DFT results

gas-phase reaction SnMe3(OAc) → SnMe3 + OAc
functional: a collision-limit estimate on ωB97M-V//PBE0-D3(BJ)
remark: not checked against measurements
log10 of an upper bound on the high-pressure rate constant in s⁻¹ (200 °C): -25.9
log10 of an upper bound on the high-pressure rate constant in s⁻¹ (300 °C): -18.0
log10 of an upper bound on the high-pressure rate constant in s⁻¹ (400 °C): -12.4

gas-phase reaction CH2F2 → CHF2 + H
functional: a collision-limit estimate on ωB97M(2)//PBE0-D3(BJ)
remark: not checked against measurements
log10 of an upper bound on the high-pressure rate constant in s⁻¹ (200 °C): -29.6
log10 of an upper bound on the high-pressure rate constant in s⁻¹ (300 °C): -21.4
log10 of an upper bound on the high-pressure rate constant in s⁻¹ (400 °C): -15.7

gas-phase reaction Y(allyl)3 → Y(allyl)2 + allyl
functional: a collision-limit estimate on CCSD(T)//PBE0-D3(BJ)
remark: not checked against measurements; the program warned about an electronic state
log10 of an upper bound on the high-pressure rate constant in s⁻¹ (200 °C): -14.4
log10 of an upper bound on the high-pressure rate constant in s⁻¹ (300 °C): -8.4
log10 of an upper bound on the high-pressure rate constant in s⁻¹ (400 °C): -4.2

gas-phase reaction InMe2(iBu) → InMe2 + iBu
functional: a collision-limit estimate on PBE0-D3(BJ)
remark: not checked against measurements
log10 of an upper bound on the high-pressure rate constant in s⁻¹ (200 °C): -6.8
log10 of an upper bound on the high-pressure rate constant in s⁻¹ (300 °C): -2.1
log10 of an upper bound on the high-pressure rate constant in s⁻¹ (400 °C): 1.2

gas-phase reaction NbFCl4 → NbCl4 + F
functional: a collision-limit estimate on ωB97M-V//PBE0-D3(BJ)
remark: not checked against measurements
log10 of an upper bound on the high-pressure rate constant in s⁻¹ (200 °C): -29.8
log10 of an upper bound on the high-pressure rate constant in s⁻¹ (300 °C): -21.6
log10 of an upper bound on the high-pressure rate constant in s⁻¹ (400 °C): -15.9

the gas-phase reaction Rh(allyl)(CO)2 → Rh(allyl)(CO) + CO
functional: a collision-limit estimate on PBE0-D3(BJ)
remark: not checked against measurements
log10 of an upper bound on the high-pressure rate constant in s⁻¹ (200 °C): -3.8
log10 of an upper bound on the high-pressure rate constant in s⁻¹ (300 °C): 0.0
log10 of an upper bound on the high-pressure rate constant in s⁻¹ (400 °C): 2.7

the gas-phase reaction Mg(iPr-fmd)2 → Mg(iPr-fmd) + iPr-fmd, iPr-fmd: N,N'-diisopropylformamidinato
functional: a collision-limit estimate on ωB97M-V//PBE0-D3(BJ)
remark: not checked against measurements
log10 of an upper bound on the high-pressure rate constant in s⁻¹ (200 °C): -28.8
log10 of an upper bound on the high-pressure rate constant in s⁻¹ (300 °C): -20.0
log10 of an upper bound on the high-pressure rate constant in s⁻¹ (400 °C): -13.8

the gas-phase reaction TaF5(CO) → TaF5 + CO
functional: a collision-limit estimate on PBE0-D3(BJ)
remark: not checked against measurements; at the collision or kT/h limit
log10 of an upper bound on the high-pressure rate constant in s⁻¹ (200 °C): 13.0

the gas-phase reaction VF4 → VF3 + F
functional: a collision-limit estimate on PBE0-D3(BJ)
remark: not checked against measurements
log10 of an upper bound on the high-pressure rate constant in s⁻¹ (200 °C): -31.3
log10 of an upper bound on the high-pressure rate constant in s⁻¹ (300 °C): -22.8
log10 of an upper bound on the high-pressure rate constant in s⁻¹ (400 °C): -16.9

gas-phase reaction Mo(vtms)(CO)5 → Mo(CO)5 + SiMe3(vinyl), vtms: vinyltrimethylsilane
functional: a collision-limit estimate on ωB97M-V//PBE0-D3(BJ)
remark: not checked against measurements
log10 of an upper bound on the high-pressure rate constant in s⁻¹ (200 °C): 6.0
log10 of an upper bound on the high-pressure rate constant in s⁻¹ (300 °C): 8.4
log10 of an upper bound on the high-pressure rate constant in s⁻¹ (400 °C): 10.1

gas-phase reaction SnMe3(OMe) → SnMe3 + OMe
functional: a collision-limit estimate on ωB97M-V//PBE0-D3(BJ)
remark: not checked against measurements
log10 of an upper bound on the high-pressure rate constant in s⁻¹ (200 °C): -18.9
log10 of an upper bound on the high-pressure rate constant in s⁻¹ (300 °C): -12.4
log10 of an upper bound on the high-pressure rate constant in s⁻¹ (400 °C): -7.8

gas-phase reaction SnH3(SH) → SnH3 + SH
functional: a collision-limit estimate on CCSD(T)//PBE0-D3(BJ)
remark: not checked against measurements
log10 of an upper bound on the high-pressure rate constant in s⁻¹ (200 °C): -16.5
log10 of an upper bound on the high-pressure rate constant in s⁻¹ (300 °C): -10.7
log10 of an upper bound on the high-pressure rate constant in s⁻¹ (400 °C): -6.6

gas-phase reaction [MgI2]2 → 2 MgI2
functional: a collision-limit estimate on ωB97M(2)//PBE0-D3(BJ)
remark: not checked against measurements
log10 of an upper bound on the high-pressure rate constant in s⁻¹ (200 °C): 1.7
log10 of an upper bound on the high-pressure rate constant in s⁻¹ (300 °C): 4.4
log10 of an upper bound on the high-pressure rate constant in s⁻¹ (400 °C): 6.3

the gas-phase reaction ScCp2(NMe2) → ScCp2 + NMe2
functional: a collision-limit estimate on r²SCAN-D4//PBE0-D3(BJ)
remark: not checked against measurements
log10 of an upper bound on the high-pressure rate constant in s⁻¹ (200 °C): -12.3
log10 of an upper bound on the high-pressure rate constant in s⁻¹ (300 °C): -6.6
log10 of an upper bound on the high-pressure rate constant in s⁻¹ (400 °C): -2.7

gas-phase reaction SnH2Et2 → SnH2Et + Et
functional: a collision-limit estimate on ωB97M(2)//PBE0-D3(BJ)
remark: not checked against measurements
log10 of an upper bound on the high-pressure rate constant in s⁻¹ (200 °C): -10.4
log10 of an upper bound on the high-pressure rate constant in s⁻¹ (300 °C): -5.1
log10 of an upper bound on the high-pressure rate constant in s⁻¹ (400 °C): -1.4

the gas-phase reaction [InI]2 → 2 InI
functional: a collision-limit estimate on r²SCAN-D4//PBE0-D3(BJ)
remark: not checked against measurements
log10 of an upper bound on the high-pressure rate constant in s⁻¹ (200 °C): 7.3
log10 of an upper bound on the high-pressure rate constant in s⁻¹ (300 °C): 9.0
log10 of an upper bound on the high-pressure rate constant in s⁻¹ (400 °C): 10.1

gas-phase reaction ZrCp2(OH)2 → ZrCp2(OH) + OH
functional: a collision-limit estimate on r²SCAN-D4//PBE0-D3(BJ)
remark: not checked against measurements
log10 of an upper bound on the high-pressure rate constant in s⁻¹ (200 °C): -29.0
log10 of an upper bound on the high-pressure rate constant in s⁻¹ (300 °C): -20.7
log10 of an upper bound on the high-pressure rate constant in s⁻¹ (400 °C): -14.9

the gas-phase reaction WBr5 → WBr4 + Br
functional: a collision-limit estimate on PBE0-D3(BJ)
remark: not checked against measurements; spin-orbit coupling is treated only roughly
log10 of an upper bound on the high-pressure rate constant in s⁻¹ (200 °C): -5.2
log10 of an upper bound on the high-pressure rate constant in s⁻¹ (300 °C): -1.5
log10 of an upper bound on the high-pressure rate constant in s⁻¹ (400 °C): 1.1

gas-phase reaction Si(NHiPr)(NMe2)3 → Si(NMe2)3 + NHiPr
functional: a collision-limit estimate on r²SCAN-D4//PBE0-D3(BJ)
remark: not checked against measurements
log10 of an upper bound on the high-pressure rate constant in s⁻¹ (200 °C): -23.2
log10 of an upper bound on the high-pressure rate constant in s⁻¹ (300 °C): -15.4
log10 of an upper bound on the high-pressure rate constant in s⁻¹ (400 °C): -9.9

gas-phase reaction Zr(SiCl3)Cl3 → ZrCl3 + SiCl3
functional: a collision-limit estimate on r²SCAN-D4//PBE0-D3(BJ)
remark: not checked against measurements
log10 of an upper bound on the high-pressure rate constant in s⁻¹ (200 °C): -5.3
log10 of an upper bound on the high-pressure rate constant in s⁻¹ (300 °C): -1.0
log10 of an upper bound on the high-pressure rate constant in s⁻¹ (400 °C): 2.1

gas-phase reaction SiMe3(NHSiMe3) → SiMe3 + NHSiMe3
functional: a collision-limit estimate on r²SCAN-D4//PBE0-D3(BJ)
remark: not checked against measurements
log10 of an upper bound on the high-pressure rate constant in s⁻¹ (200 °C): -29.4
log10 of an upper bound on the high-pressure rate constant in s⁻¹ (300 °C): -20.7
log10 of an upper bound on the high-pressure rate constant in s⁻¹ (400 °C): -14.6

the gas-phase reaction TaCl(NMe2)4 → Ta(NMe2)4 + Cl
functional: a collision-limit estimate on ωB97M-V//PBE0-D3(BJ)
remark: not checked against measurements
log10 of an upper bound on the high-pressure rate constant in s⁻¹ (200 °C): -28.8
log10 of an upper bound on the high-pressure rate constant in s⁻¹ (300 °C): -20.8
log10 of an upper bound on the high-pressure rate constant in s⁻¹ (400 °C): -15.3

gas-phase reaction BMeCl2 → BCl2 + Me
functional: a collision-limit estimate on ωB97M-V//PBE0-D3(BJ)
remark: not checked against measurements
log10 of an upper bound on the high-pressure rate constant in s⁻¹ (200 °C): -31.6
log10 of an upper bound on the high-pressure rate constant in s⁻¹ (300 °C): -22.9
log10 of an upper bound on the high-pressure rate constant in s⁻¹ (400 °C): -16.8

gas-phase reaction LuF3 → LuF2 + F
functional: a collision-limit estimate on ωB97M-V//PBE0-D3(BJ)
remark: not checked against measurements
log10 of an upper bound on the high-pressure rate constant in s⁻¹ (200 °C): -52.4
log10 of an upper bound on the high-pressure rate constant in s⁻¹ (300 °C): -40.3
log10 of an upper bound on the high-pressure rate constant in s⁻¹ (400 °C): -31.8